DFT-PBEsol predicts that AlGa4As5 (No. 119) (remark: doubtful) has a direction-averaged optical dielectric constant of 12.95 and a direction-averaged n(0) of 3.599.
HSE12 predicts that Sr2AsCl (No. 166) has a volume per atom of 31.5 Å³/atom.
DFT-HSE06 gives Au3Sr (No. 166) a computed E_gap of 0.00 eV.
SOGGA predicts that Al2Cd (No. 225) has a C44 of 14.90 GPa and a Poisson's ratio from the Hill-averaged bulk and shear moduli of 0.449.
DFT-r2SCAN gives Ga4PAsSb2 (No. 115) a computed E_gap of 0.39 eV.
DFT-PBEsol gives GaBNP (No. 156) (at 2 GPa) a volume per atom of 11.6 Å³/atom.
MACE-MPA-0 (machine-learned potential) predicts that Sn3SiGe4 (No. 38) has a volume per atom of 27.3 Å³/atom.
DFT-PBEsol gives Al3Ru2 (No. 164) a density of states within about 0.2 eV of the Fermi energy of 0.374 states/eV per atom.
DFT-PBEsol predicts that TlCs4I3Cl2 (No. 1) has a volume per atom of 47.8 Å³/atom.
DFT-r2SCAN predicts that Ca2AlTaO6 (R-3) (remark: without LO-TO splitting) has a highest Γ-point phonon frequency of 869 cm-1.
DFT-PBEsol predicts that AuGeBi (No. 156) has a C44 of 20.77 GPa.
vdW-DF-cx gives Rh3IrYCa (No. 160) (sheared by +2.4% between the [0001] and [1-100] axes) a computed E_gap of 0.00 eV.
DFT-PBEsol predicts that W2InYO8 (No. 164) has a bulk modulus K of 33 GPa.
vdW-DF2 gives In2Sc2S (No. 166) a density of states within about 0.2 eV of the Fermi energy of 0.767 states/eV per atom.
DFT-r2SCAN predicts that NiAs-type CuSn ((10-10) biaxial strain, ε = +2.4%) has a lowest zone-centre optic mode frequency (negative when imaginary) of 103.7 cm-1.
DFT-PBEsol gives CsRbNa2Se2 (P4mm) a low-frequency dielectric constant of 9.1.